crystal & space group & theory & lattice constant a [Å] & lattice constant c [Å] & density [g/cm³] & mean distance to the nearest neighbour [Å] \\
\hline
PuSbTe & P4/nmm & PBEsol & 4.265 & 8.797 & 10.24 & 3.072 \\